Computed values

formula & symmetry & system & functional & κL along c at 300 K (r2SCAN-BTE) [W/m·K] \\
\hline
Cs2PbGe & C2 & temperature: 300 & r2SCAN+rVV10 & 0.22 \\